Calculated properties

Pbcn CaB2O4(001) on F-43m InP(110) was studied in r2SCAN+rVV10, where its work of separation equals 0.43 J/m², its shortest distance across equals 2.22 Å and its interface dipole equals -0.79 eV. Within r2SCAN+rVV10, Fe(110) on top of NiGe(210) is found to have a work of separation of 2.96 J/m², a work of adhesion (at most twice the metal's surface energy) of 2.96 J/m², a contact angle of 88 degrees and a spacing of 1.03 Å. Pm$\bar{3}$m Ni$_{3}$Si(111) on top of Im$\bar{3}$m K(111) was studied in r2SCAN+rVV10, where its work of separation equals 1.29 J/m², its shortest distance across equals 2.88 Å and its contact potential equals 2.91 eV. Within r2SCAN+rVV10, Fd$\bar{3}$m LaMg$_{2}$(111) on top of Cmcm YSi(001) is found to have a work of separation of 1.74 J/m², a shortest distance across of 2.89 Å and a contact potential of -0.09 eV. C2/m Nb$_{6}$C$_{5}$(110) on top of P4/nmm TmOI(001) was studied in r2SCAN+rVV10 (remark: this method failed a lab check: work of separation), where its work of separation equals 0.62 J/m². Within r2SCAN+rVV10, Cu(001) on top of Pt$_{2}$Si(112) is found to have a work of separation of 3.13 J/m², a work of adhesion (at most twice the metal's surface energy) of 3.13 J/m², a contact angle of 57 degrees and a spacing of 2.04 Å. I4/mmm Mn$_{2}$Au(103) on top of P6$_{3}$/mmc C(0001) was studied in r2SCAN+rVV10, where its work of separation equals 0.43 J/m², its shortest distance across equals 3.32 Å and its contact potential equals 0.23 eV. Within r2SCAN+rVV10, P6$_{3}$/mmc Ti$_{3}$SiC$_{2}$(0001) on top of C2/c LaNbO$_{4}$(110) (remark: this method failed a lab check: work of separation) is found to have a work of separation of 1.72 J/m².